* orthorhombic I2 S1 Sc2 Se1 (space group Pmm2, No. 25): vdW-DF-cx mass per unit volume 4.28 g cm⁻³, energy above the convex hull of competing phases 10 meV per atom
* rhombohedral Sb2Te3, temperature: 600, doping: 20: r2SCAN two-signed thermopower at 600 K 0 μV/K, PF(best axis)/PF(polycrystal) for electron doping 1.38
* rhombohedral F4 H3 N1 O2 (space group R3, No. 146): the Bethe-Salpeter equation for an X-ray absorption spectrum (on r2SCAN's bands) X-ray absorption cross section at the first maximum of the nitrogen K edge from the Bethe–Salpeter equation 15.56 Mb
* cubic Ag3 C6 Ir1 N6 (space group Im-3m, No. 229): r2SCAN, of the electrons alone, at long wavelengths refractive index n 1.433, n_max − n_min 0.000